Computed values

ScTe$_3$ (space group Cmcm), 2D sheet, 2-layer by DFT (r2SCAN) → density of states within about 0.2 eV of the Fermi energy 0.218 states/eV per atom